According to LAK, BaSrTi2O6 (No. 225) has a calculated energy band gap of 2.28 eV. When Ba0.5Sr0.5TiO3 (alloy, Pm-3m) is measured, the optical gap is 3.2 eV (film, spin-coated at 8000 rpm on Si(100), annealed 850 C, reflectance Tauc plot).
At the GGA-PBEsol level, TaNb3C3 (No. 160) ((0001) biaxial strain, ε = +0.5%) shows a calculated energy band gap of 0.00 eV.
According to PBE+D3(BJ), sinoite (Si2N2O) (+2% uniaxial strain parallel to [001]) has a calculated energy band gap of 4.90 eV.
At the rSCAN level, L12 TiPd3 (No. 221) (same cell size and shape as TiZn3) shows a calculated energy band gap of 0.00 eV.
According to PBE0, MgMnSeTe (No. 25) has a calculated energy band gap of 3.34 eV.
At the GGA-PBEsol level, sphalerite ZnSe shows a calculated energy band gap of 1.23 eV. When it is measured, the band gap is 2.58 eV (298 K).
At the GGA-PBEsol level, LaB12Si (No. 123) shows a calculated energy band gap of 0.00 eV.
At the GGA-PBE level, Cr2MoO9 (No. 164) (same cell size and shape as W2MoO9) shows a calculated energy band gap of 0.00 eV.
At the MS2 level, GeTiO3 (No. 38) shows a calculated energy band gap of 2.28 eV.
At the vdW-DF2 level, Cu2SSe (No. 156) ((0001) biaxial strain, ε = -0.75%) shows a calculated energy band gap of 0.00 eV.
At the PBE+D3 level, Mg3Al2O6 (No. 160) (under 8 GPa pressure) shows a calculated energy band gap of 3.83 eV.
At the HSE06@PBE level, Zn3S2Se (No. 8) (-2.4% uniaxial strain parallel to [100]) shows a calculated energy band gap of 2.87 eV.
At the PBE0@PBE level, wurtzite MgO (P63mc) shows a calculated energy band gap of 5.79 eV. Measurements on MgO (Fm-3m) find a band gap of 7.7 eV (approximate).
According to HSE06@PBE, Mg2GeO4 (No. 164) (+1% (0001) biaxial strain, out-of-plane dimension fixed) has a calculated energy band gap of 5.05 eV. In the lab, Mg2GeO4 (spinel, Fd-3m) shows an optical gap of 5.1 eV (film, spectroscopic ellipsometry).
At the GGA-PBEsol level, Ni2CuInSb (No. 156) shows a calculated energy band gap of 0.00 eV.
At the GGA-PBE level, a sheet of Zr2VWSe8 (+1.2% biaxial strain in its plane) (remark: not the ground state) shows a calculated energy band gap of 0.00 eV.
According to DFT-LDA, a 2D sheet of Bi2S3 (same cell size and shape as Bi2Se3) has a calculated energy band gap of 0.70 eV.
According to GGA-PBEsol, beta-Sn3N4 (remark: doubtful: the gap is so narrow that the bands may be crossed or inverted) has a calculated energy band gap of 0.10 eV. Measurements on Sn3N4 (γ, spinel, Fd-3m) find a band gap of 1.6 eV (direct, approximate).
At the HSE06@PBE level, a 2D sheet of SnGeSeTe (uniaxially strained by +1.6% along a shortest lattice vector, transverse dimensions unchanged) shows a calculated energy band gap of 0.98 eV.
At the HSE06@PBE level, W2Mo2S7Se (Pm) (-0.8% biaxial strain in the (001) plane) shows a calculated energy band gap of 1.41 eV.
According to r2SCAN+D3(BJ), Ga2Al2SnO8 (No. 12) ((100) biaxial strain, ε = +2%) has a calculated energy band gap of 3.43 eV.
According to GGA-PBEsol, ZnTe (P63mc) (+2% biaxial strain in the (0001) plane) has a calculated energy band gap of 1.04 eV. Measurements on unstrained ZnTe (F-43m) find a band gap of 2.26 eV (bulk).
At the PBE+D3(BJ) level, Pb2CaI6 (No. 156) ((0001) biaxial strain, ε = +0.75%) shows a calculated energy band gap of 2.31 eV.
At the SCAN level, VO2 (No. 141) shows a calculated energy band gap of 0.00 eV. When VO2 (phase not stated) is measured, the band gap is 0.67 eV (semiconducting state, below transition).
According to GGA-PBEsol, NbRe (No. 65) has a calculated energy band gap of 0.00 eV. Experimentally, NbRe (phase not stated) has a band gap of 0 eV (a metal, no gap).
At the HSE06 hybrid DFT level, TlBiS2 (P63/mmc) (on the lattice of TlInS2) shows a calculated energy band gap of 0.00 eV. As measured, unstrained TlBiS2 (R-3m) has a band gap of 0.4 eV.
According to GW (G0W0 from PBE), NaCl-type BaSe has a calculated energy band gap of 3.07 eV. In experiments on BaSe (Fm-3m), the band gap is 3.7 eV.
According to HSE06 hybrid DFT, SnO2 (P3221) has a calculated energy band gap of 3.35 eV. In experiments on SnO2 (phase not stated), the band gap is 3.6 eV (macroscopic bulk).
At the GGA-PBE level, Hf2ZrCN2 (No. 164) (uniaxial [0001] strain of +3%, laterally clamped) shows a calculated energy band gap of 0.00 eV.
At the DFT-LDA level, Ge4Si5C5 (Cm) (-1.2% uniaxial strain along [100]) shows a calculated energy band gap of 0.00 eV.
At the GW (G0W0 from PBE) level, cubic LaOF (No. 216) shows a calculated energy band gap of 7.25 eV.
According to B3LYP, rhombohedral BaTiO3 has a calculated energy band gap of 4.21 eV. In experiments on BaTiO3 (P4mm), the band gap is 3.2 eV (undoped).